We ran ωB97X-D3(BJ) on gaseous B(AsH3)⁻ (triplet, in loosely held pieces, anion of: (arsine)boron) and found that its B–As interatomic distance is 3.438 Å.